- Co8Pd3 (space group C2/m): BEEF-vdW density of states within about 0.4 eV of the Fermi level 1.016 states/eV per atom, spin polarisation near the Fermi level -72.82 %, largest spin moment on one atom 1.774 μB
- ordered Cd0.75Zn0.25Te0.5Se0.5 (space group Cm), P1 chemical order, 50% hetero-pairs: PBEsol formation energy -0.47 eV per atom
- Cr3Sn (space group Pm-3n): PET-OMat-S (machine-learned potential) shear modulus (Hill average) 81.00 GPa, Young's modulus (Hill average) 215.4 GPa, elastic constant C11 341.2 GPa, elastic constant C12 144.9 GPa, elastic constant C44 71.24 GPa, Poisson's ratio (Hill average) 0.329
- CoGe2Hf2NiSi2 (space group Pm), Pm chemical order, 50% hetero-pairs: PET-OMat-S (machine-learned potential) volume 14.9 Å³ per atom